Calculated properties

With N12, we obtain for ordered Mg0.125Hg0.875S0.5Se0.5 in P3m1 (+2.4% biaxial strain in the (11-20) plane) an elastic strain energy of 6.716 meV per atom and a mean in-plane stress σ∥ (positive = tensile) of 1.752 GPa.
Calculations on Y3IrCuNiAl3 in P-62m with DFT-HSE06 (remark: doubtful: it includes the strain energy of another functional's geometry) yield a ΔHf of -0.7 eV per atom.